Simulation summary

CuC4N2H4Cl2 in C2/m; r²SCAN+rVV10; hole eff. mass (9° from ab-plane normal) 3.8 mₑ; hole effective mass m$_{h}$* at 9° from [100] 5.4 mₑ; hole effective mass along the b axis 12 mₑ
TiCuTlSe$_{3}$ in P2$_{1}$/m; r2SCAN; average Bader volume of Tl 30.1 Å^3; average Bader volume of Cu 13.1 Å^3; average Bader volume of Ti 9.8 Å^3; average Bader volume of Se 28.7 Å^3
Ga$_{3}$Mg$_{5}$Ba in Cmcm; r2SCAN; intensity reflection coefficient at 450 nm 64 %; intensity reflection coefficient at 550 nm 60 %; intensity reflection coefficient at 633 nm 62 %; intensity reflection coefficient at 650 nm 62 %
MoTaCsO$_{6}$ in Imma; r2SCAN; hole effective mass along the b axis 1.4 mₑ; effective mass of holes in the c direction 2.6 mₑ; hole effective mass along a 4.6 mₑ